Computed values

## bulk SiGe (F-43m) in which 3.12% of the germanium sites are occupied by phosphorus (impurity density 7.3×10²⁰ cm⁻³), atomically ordered alloy, neutral dopants on a regular lattice, r2SCAN cell of the dopant-free crystal, SOC off
LAK on r2SCAN geometries results
remark: not checked against measurements
Fermi level above the conduction band edge (undoped host with as many electrons in rigid bands): 0.226 eV
density of states at the Fermi level (undoped host with as many electrons in rigid bands): 5.1e+21 per eV per cm³

## amorphous In-Ga oxide (In:Ga = 1:1), O atom (neighbours Ga at 1.84 Å (which has 4 O), In at 2.02 Å (4 O), In at 2.25 Å (5 O)), defect-free, quenched sample 4, 1 eV broadening, energy scale calibrated to ZnO's measured peak
r2SCAN with half a core hole results
remark: not checked against measurements; a learned potential made the glass
peak cross-section of the O K-edge absorption (1st of 4 peaks): 0.88 Mb
peak cross-section of the O K-edge absorption (2nd of 4 peaks): 0.86 Mb
peak cross-section of the O K-edge absorption (3rd of 4 peaks): 0.68 Mb
peak cross-section of the O K-edge absorption (4th of 4 peaks): 0.54 Mb

## monoclinic HfO2 (#14), Ti on the Hf site paired with a F interstitial defect (Ti_Hf–F_i), global-minimum configuration found for each charge state
HSE results
remark: the pair may not be bound; the supercell may bias an open shell's anisotropy; not checked against measurements
transition level above the valence band top at a hydrostatic volume change of -1.5% (-2/-3): 5.536 eV
transition level above the valence band top at a hydrostatic volume change of +1.5% (-2/-3): 5.333 eV
transition level above the valence band top at -2% biaxial strain in the (001) plane (-2/-3): 5.595 eV
transition level above the valence band top at -1% strain under uniaxial stress along [100] (-2/-3): 5.502 eV
transition level above the valence band top at +1% strain under uniaxial stress along [100] (-2/-3): 5.348 eV

## clean (111) facet of Cu, reaction Ru(EtCp)2 → C14H17Ru* + H* (by C-H scission; Ru(EtCp)2 = bis(ethylcyclopentadienyl)ruthenium) at a full inhibitor layer of diethyl sulfide (bound by Et2S → C4H9S* + ½ H2; 2.7 per nm²), 1.48 nm² supercell
r2SCAN+rVV10 results
remark: an unconfirmed saddle; the inhibitors move aside, over an unknown barrier
Bader charge of the reacting C atom at the transition state: -0.18 e
Bader charge of the reacting H atom at the transition state: -0.12 e

## gaseous RuMe4⁻, doublet, anion of: tetramethylruthenium
ωB97X-D3(BJ) results
zero-point energy: 3.776 eV

## clean (110) facet of Mo, reaction Ru(EtCp)2 → C14H17Ru* + H* (by C-H scission; Ru(EtCp)2 = bis(ethylcyclopentadienyl)ruthenium) at a full inhibitor layer of (dimethylamino)trimethylsilane (bound by SiMe3(NMe2) → SiC5H14N* + ½ H2; 2.0 per nm²), less one molecule per cell,, at a gas pressure of 10 Pa, in a 1.54 nm² simulation cell
transition-state theory on rev-vdW-DF2//r2SCAN+rVV10 results
remark: not checked against measurements; an unconfirmed saddle; with estimated vibrations
Arrhenius activation energy of the reaction from the adsorbed state (250 °C): 0.26 eV
log10 of the rate constant of the reaction from the adsorbed state in s⁻¹ (250 °C): 10.5
log10 of the reverse rate constant in s⁻¹ (250 °C): 10.8
log10 of the reaction probability per collision (250 °C): 0.0

## β-Ga2O3 (#12), Al on the Ga site paired with Si on the Ga site (Al_Ga–Si_Ga), charge +1, on the Ga site with 6 O at 1.94 to 2.07 Å and the Ga site with 4 O at 1.84 to 1.87 Å, atom: O with 1 Si at 1.66 Å and 1 Al at 2.00 Å, 1.7 Å from the defect
r2SCAN ΔSCF results
remark: such values missed their lab check
core-level O 1s binding-energy shift (relative to the same site in the perfect crystal): 0.77 eV
core-level O 1s binding-energy shift (relative to the mean over O's sites in the perfect crystal): 0.87 eV
initial-state part of the O 1s shift (relative to the same site in the perfect crystal): 0.32 eV
final-state (screening) part of the O 1s shift (relative to the same site in the perfect crystal): 0.45 eV

## surface-bound SiH2SiH2 on (10-11)-oriented hexagonal MoSi2 with silicon termination
r2SCAN+rVV10//rev-vdW-DF2 results
remark: the same calculation in rev-vdW-DF2 missed its lab check; some starts fell apart, so it may be short-lived
formation energy (against SiH4(g) and H2(g)): -1.43 eV

## cubic Ir (#225), Ta substitutional (Ta_Ir)
RPBE + defect scattering theory results
remark: spin-orbit coupling would change it
residual resistivity in the dilute limit: 2.61 μΩ cm per at.%

## amorphous InGaZnO4 (cooled at 270 K/ps), O atom (neighbours Ga at 1.92 Å (which has 4 O), Zn at 2.03 Å (4 O), Zn at 2.07 Å (3 O), In at 2.12 Å (5 O); 2.48 Å from the defect) at an O vacancy (charge 0; the missing O was bonded to 2 In and 1 Zn; nearest metals Zn at 1.7 Å, In at 1.9 Å, In at 2.4 Å, Zn at 2.9 Å and Zn at 3.1 Å), 1 eV broadening, energy scale calibrated to ZnO's measured peak
r2SCAN with a full core hole results
remark: such values missed their lab check; a learned potential made the glass
onset of the O K-edge absorption (where the cross-section reaches 0.25 Mb): 531.89 eV
centroid of the O K-edge absorption (over 528 to 548 eV): 538.19 eV
peak energy of the O K-edge absorption (the only peak): 537.6 eV

## gaseous MoH4, name: molybdenum tetrahydride
binary-encounter-Bethe (BEB) theory on Hartree-Fock orbitals with an ωB97M-V threshold results
remark: not checked against measurements; Hartree-Fock's electronic state may differ from DFT's
electron-impact ionization rate coefficient (Maxwellian electrons, kT = 2 eV): 2.2e-16 m³/s
electron-impact ionization rate coefficient (Maxwellian electrons, kT = 3 eV): 1.8e-15 m³/s
electron-impact ionization rate coefficient (Maxwellian electrons, kT = 5 eV): 1.2e-14 m³/s
electron-impact ionization rate coefficient (Maxwellian electrons, kT = 10 eV): 5.7e-14 m³/s

## aqueous [CeF5(OH)]³⁻, octahedral, doublet
B3LYP-D4/C-PCM with no outer waters results
highest harmonic wavenumber: 3822 cm-1

## α-cristobalite SiO2(101) with 4.9 single silanols per nm², C atom (bonded to 3 H and N; one of 2 alike) of intact adsorbed AlH3(NEtMe2), coverage 0.61 per nm²
HSE06 ΔSCF on r2SCAN+rVV10 geometries results
remark: not checked against measurements
core-level C 1s binding-energy shift (relative to C bonded to 3 H and N in gaseous AlH3(NEtMe2)): -0.34 eV

## gas-phase dissociative ionization e⁻ + nPrNH2 → CH3CH2CH2NH⁺ (rearranged) + H + 2 e⁻, parent molecule: propylamine
r2SCAN-D4//ωB97X-D3(BJ) results
thermochemical threshold energy at 0 K: 9.30 eV

## the reaction WOF4* + H* → WOF3* + HF* on W(110)
harmonic transition-state theory on rev-vdW-DF2 results
remark: this method missed its lab check on barriers; the saddle is only one stage's, and another may be higher; a lower path, on which other bonds change too, may exist; DFT didn't follow the whole path
log10 of the forward rate constant in s⁻¹ (200 °C, per site at unit coverages): -7.9
log10 of the forward rate constant in s⁻¹ (300 °C, per site at unit coverages): -4.2
log10 of the forward rate constant in s⁻¹ (400 °C, per site at unit coverages): -1.6
log10 of the backward rate constant in s⁻¹ (300 °C, per site at unit coverages): 2.2

## 4H-SiC, Mg on the Si site paired with an O interstitial defect (Mg_Si–O_i), 4H polytype, charge 0, Cs symmetry, local vibrational mode: the only one, mainly a stretch of C-O
RPBE at r2SCAN's lattice results
harmonic wavenumber: 1280 cm-1